Computed values

At the r²SCAN+rVV10 level, the ZnSiSb2 (110) surface (No. 122) (ZnSiSb2-terminated, with ZnSiSb2 beneath) shows an E_CBM − ESS (lowest unoccupied surface state) of 0.73 eV and a mean tensile surface stress (τ11 + τ22)/2 of 0.7 N/m.

According to r²SCAN+rVV10, the C5H10CuO6 (10-1) surface (No. 4) (terminated by H (out of H3O4), with H2O4 (out of H3O4) and H beneath) has an E_CBM − ESS (lowest unoccupied surface state) of 0.27 eV and a mean tensile surface stress (τ11 + τ22)/2 of 0.4 N/m.

At the r²SCAN+rVV10 level, the (10-3) surface of VS3 (P21/m) (ending in S (out of VS) over S, S, V (out of VS) and VS) shows an E_CBM − ESS (lowest unoccupied surface state) of 0.35 eV and a mean tensile surface stress (τ11 + τ22)/2 of 0.2 N/m.

At the DFT (r2SCAN) level, the Bi3NbO7 (010) surface (No. 2) (Bi-terminated, with Bi and O beneath) shows an E_CBM − ESS (lowest unoccupied surface state) of 0.13 eV and a mean tensile surface stress (τ11 + τ22)/2 of 0.2 N/m.

At the r²SCAN+rVV10 level, the chalcopyrite AgAlTe2 (102) surface (Te-terminated, with Ag2Al2Te2 beneath) shows an E_CBM − ESS (lowest unoccupied surface state) of 0.25 eV and a mean tensile surface stress (τ11 + τ22)/2 of 0.4 N/m.

At the r²SCAN+rVV10 level, the (010) surface of GaAlTe3 (Cc) (ending in AlTe2 over Te) shows an E_CBM − ESS (lowest unoccupied surface state) of 0.11 eV and a mean tensile surface stress (τ11 + τ22)/2 of 0.0 N/m.

At the r²SCAN+rVV10 level, the SnPO3F (121) surface (No. 14) (terminated by 2 O, with O beneath) shows an E_CBM − ESS (lowest unoccupied surface state) of 0.41 eV and a mean tensile surface stress (τ11 + τ22)/2 of 0.0 N/m.

At the DFT (r2SCAN) level, the (010) facet of orthorhombic LiTiO(PO4) (terminated by a half-occupied layer of Li, with O beneath) shows an E_CBM − ESS (lowest unoccupied surface state) of 0.37 eV and a mean tensile surface stress (τ11 + τ22)/2 of 0.3 N/m.

According to DFT (r2SCAN), the (10-10) surface of Ca9Sn3O2 (P-3m1) (ending in half a plane of Ca over CaSnO, 2 Ca and CaSn) has an E_CBM − ESS (lowest unoccupied surface state) of 0.16 eV and a mean tensile surface stress (τ11 + τ22)/2 of 0.2 N/m.

At the DFT (r2SCAN) level, the CuTaS3 (101) surface (No. 62) (Cu-terminated, with S beneath) shows an E_CBM − ESS (lowest unoccupied surface state) of 0.34 eV and a mean tensile surface stress (τ11 + τ22)/2 of 0.0 N/m.

At the DFT (r2SCAN) level, the RuSbS (100) surface (No. 14) (Sb-terminated, with Ru beneath) shows an E_CBM − ESS (lowest unoccupied surface state) of 0.93 eV and a mean tensile surface stress (τ11 + τ22)/2 of 1.0 N/m.

At the r²SCAN+U level, the (100) surface of CuNiO2 (C2/m) (ending in O over CuNi) shows an E_CBM − ESS (lowest unoccupied surface state) of 0.27 eV and a mean tensile surface stress (τ11 + τ22)/2 of 1.3 N/m.

According to DFT (r2SCAN), the ordered K0.75Li0.25Si (001) surface (No. 62) (terminated by 2 K, with KSi beneath) has an E_CBM − ESS (lowest unoccupied surface state) of 0.23 eV and a mean tensile surface stress (τ11 + τ22)/2 of 0.4 N/m.

At the r²SCAN+U level, the Cs2Fe(SO4)2·6H2O (010) surface (No. 14) (O-terminated, with OH beneath) shows an E_CBM − ESS (lowest unoccupied surface state) of 0.27 eV and a mean tensile surface stress (τ11 + τ22)/2 of 0.4 N/m.

According to DFT (r2SCAN), the ZnBeSe2 (112) surface (No. 115) (Se-terminated, with ZnBe beneath) has an E_CBM − ESS (lowest unoccupied surface state) of 0.17 eV and a mean tensile surface stress (τ11 + τ22)/2 of 0.4 N/m.

At the DFT (r2SCAN) level, the PbGe(PO4)2 (100) surface (No. 15) (terminated by a half-occupied layer of Pb, with O beneath) shows an E_CBM − ESS (lowest unoccupied surface state) of 0.29 eV and a mean tensile surface stress (τ11 + τ22)/2 of -0.3 N/m.

At the DFT (r2SCAN) level, the (010) surface of BiMgO3 (P21/c) (ending in O over 2 O) shows an E_CBM − ESS (lowest unoccupied surface state) of 0.24 eV and a mean tensile surface stress (τ11 + τ22)/2 of 3.6 N/m.

According to DFT (r2SCAN), the Bi2CuO4 (100) surface (No. 108) (terminated by a half-occupied layer of Cu, with O beneath) has an E_CBM − ESS (lowest unoccupied surface state) of 0.44 eV and a mean tensile surface stress (τ11 + τ22)/2 of -0.5 N/m.

At the r²SCAN+rVV10 level, the InSb2S4F (20-1) surface (No. 12) (S-terminated, with Sb beneath) shows an E_CBM − ESS (lowest unoccupied surface state) of 0.34 eV and a mean tensile surface stress (τ11 + τ22)/2 of 0.4 N/m.

According to DFT (r2SCAN), the (110) surface of MgB2O4 (C2/c) (ending in O over B) has an E_CBM − ESS (lowest unoccupied surface state) of 1.16 eV and a mean tensile surface stress (τ11 + τ22)/2 of 0.2 N/m.

According to DFT (r2SCAN), the (201) surface of CuMgO2 (Cmme) (ending in O over Cu2Mg2O2) has an E_CBM − ESS (lowest unoccupied surface state) of 0.31 eV and a mean tensile surface stress (τ11 + τ22)/2 of 3.6 N/m.

At the DFT (r2SCAN) level, the Na2RuO3 (010) surface (No. 15) (Na3RuO4-terminated, with 2 O beneath) shows an E_CBM − ESS (lowest unoccupied surface state) of 0.13 eV and a mean tensile surface stress (τ11 + τ22)/2 of 0.2 N/m.

At the r²SCAN+rVV10 level, the ZrSnS3 (101) surface (No. 62) (Sn-terminated, with S and S beneath) shows an E_CBM − ESS (lowest unoccupied surface state) of 0.14 eV and a mean tensile surface stress (τ11 + τ22)/2 of 0.1 N/m.

At the r²SCAN+rVV10 level, the (001) surface of Na2Ir(OH)6 (P-1) (ending in OH over Na) shows an E_CBM − ESS (lowest unoccupied surface state) of 0.36 eV and a mean tensile surface stress (τ11 + τ22)/2 of -0.2 N/m.